Q: What does DFT-PBEsol give for SrIn (space group C2/m)?
A: The V/N is 35 Å3/atom.

Q: What does GW (G0W0 from PBEsol) give for Ba2MgF6(10-10) surface (space group P-3m1, trigonal) (t_film = 5.0 Å) (remark: doubtful)?
A: The calculated Eg is 8.1 eV.

Task: estimate the DFT-PBEsol result for Zr3Au2In (space group P4/mmm).
Answer: near-Fermi-level density of states (DOS, window half-width ≈ 0.2 eV) 0.861 states/eV per atom, G_Hill 43.47 GPa, Young's modulus E in the Hill approximation 116.9 GPa, C11 144.0 GPa, C12 101.3 GPa and C13 119.4 GPa

Task: estimate the DFT (LDA) result for Y2Co2Sn (space group P2/m, monoclinic).
Answer: net spin moment 0.3 Bohr magnetons per atom

Task: estimate the hybrid DFT (HSE06) result for Sc2PtRh7In6 (space group Pm).
Answer: heat of formation -0.9 eV/atom

Q: What does hybrid DFT (HSE06) give for La2Pd3Zn6 (space group P-62m)?
A: The near-Fermi-level density of states (DOS, window half-width ≈ 0.4 eV) is 0.415 states/eV per atom.

Task: estimate the DFT-PBEsol result for Cs2Te3 (space group Cmc21, orthorhombic).
Answer: calculated Eg 0.5 eV

Task: estimate the hybrid DFT (HSE06) result for Si substituting for Se in rock-salt MgSe (space group Fm-3m) (1 in 27).
Answer: M_tot per cell 2 μB and highest spin magnetic moment among all atomic sites 0.426 μB

Q: What does DFT (LDA) give for neutral C_i in HfIn2 (space group P4/mmm, tetragonal) (24-atom simulation cell)?
A: The near-Fermi-level density of states (DOS, window half-width ≈ 0.4 eV) is 0.602 states/eV per atom.

Q: What does HSE12+SOC give for Cd2ZnS2Te(010) surface (space group Imm2, orthorhombic) (t_film = 4.2 Å) (remark: doubtful: it includes the strain energy of another functional's geometry)?
A: The E_surf is 0.3 J m⁻².

Task: estimate the hybrid DFT (HSE06) result for Ga substituting for Pt (site 5 of 7) in Pt7Ag5 (space group Cm) (1 in 21).
Answer: near-Fermi-level density of states (DOS, window half-width ≈ 0.4 eV) 0.558 states/eV per atom

Q: What does hybrid DFT (HSE06) give for Ta_Zr in ZrNbO4F (space group P2221, orthorhombic) (1 in every 4 substituted) (remark: doubtful: it includes the strain energy of another functional's geometry)?
A: The substitutional energy is 4.1 eV.